First-principles data

hexagonal Zr$_6$FeGa$_2$ (P$\bar{6}$2m, No. 189), lead replacing gallium, 1 in every 6 substituted / PBEsol / substitution energy: 0.6 eV
alpha-tantalum metal, substitutional gadolinium atom, 1 in every 32 substituted / PBEsol / substitution energy: 1.7 eV
Nb2Fe3Co (R-3m), Ni substituting for Fe, 1 in 12 / vdW-DF2 (remark: doubtful: it includes the strain energy of another functional's geometry) / substitution energy: -0.3 eV
orthorhombic CaCu$_2$O$_3$ (Pmmn, No. 59), lithium replacing calcium, 1 in every 8 substituted / vdW-DF (remark: doubtful: it includes the strain energy of another functional's geometry) / substitution energy: 3.3 eV
rhombohedral Ga$_4$Al$_3$P$_2$As$_5$ (R3m, No. 160), silicon replacing gallium (site 3 of 4), 1 in every 12 substituted / r2SCAN+rVV10 / substitution energy: 1.8 eV
tetragonal Ti$_2$In$_5$ (P4/mbm, No. 127), hafnium replacing titanium, 1 in every 8 substituted / PBEsol / substitution energy: 0.0 eV
TiTa3Co8 (P-4m2), Nb substituting for Ta (next to 12 Co and 4 Ta), 1 in 6 / PET-OMat-S (machine-learned potential) / substitution energy: 0.2 eV
S (P32), Mg substituting for S (site 1 of 2), 1 in 27 / OFR2 (remark: doubtful: it includes the strain energy of another functional's geometry) / substitution energy: -1.1 eV
hexagonal Zr$_2$MoB$_6$ (P6/mmm, No. 191), scandium replacing zirconium, 1 in every 12 substituted / LDA (remark: doubtful: it includes the strain energy of another functional's geometry) / substitution energy: -0.3 eV
rhombohedral YTaN$_2$ (R$\bar{3}$m, No. 166), sulfur replacing nitrogen, 1 in every 14 substituted / SOGGA11 / substitution energy: 2.0 eV
BaSr4Ca4 (I4/mmm), La substituting for Sr, 1 in 12 / r2SCAN-L (remark: doubtful: it includes the strain energy of another functional's geometry) / substitution energy: 0.5 eV
monoclinic ordered Ga$_{0.4}$Al$_{0.6}$P (C2, No. 5), silicon replacing aluminum (site 2 of 2), 1 in every 9 substituted / HSE06 (remark: doubtful: it includes the strain energy of another functional's geometry) / substitution energy: 2.2 eV